formula & case & functional & remark & electronic free energy relative to its polar form with 10×10¹³ holes per cm² [meV per 4-atom cell] & electronic free energy relative to its polar form with 3×10¹³ holes per cm² [meV per 4-atom cell] & electronic free energy relative to its polar form with 1×10¹³ holes per cm² [meV per 4-atom cell] & electronic free energy relative to its polar form with no carriers [meV per 4-atom cell] & electronic free energy relative to its polar form with 1×10¹³ electrons per cm² [meV per 4-atom cell] & electronic free energy relative to its polar form with 3×10¹³ electrons per cm² [meV per 4-atom cell] \\
\hline
SnS-type monolayer of GeS at the transition state of uniform polarization reversal & doped by two symmetric gates, carriers at 300 K, atoms held fixed & LDA & not checked against measurements & 68.67 & 71.35 & 72.09 & 73.21 & 66.97 & 55.81 \\